| Formula | Symmetry | System | Functional | Result |
|---|---|---|---|---|
| NaLaHf2O6 | P4/mmm | - | HSEsol | calculated E$_g$ 5.0 eV |
| V$_5$Rh$_6$Ni | No. 71 | -1% uniaxial strain along [100] | r²SCAN+rVV10 | electronic density of states near the Fermi level (within about 0.4 eV) 0.919 states/eV per atom |